Formula; System; Theory; Remark; Average N-Ga back-bond ICOHP before surface modification (bonds that stay intact, surface N that receives 1 added H) [eV]; Mean ICOHP of the intact N–Ga back bonds after modification, for surface N bonded to 1 added H [eV]
GaN(10-10) (initially clean) + 6.1 HF(ads) per nm²; surface unit cell of 0.99 nm²; r²SCAN+rVV10; from a provisional projection; -7.05; -5.64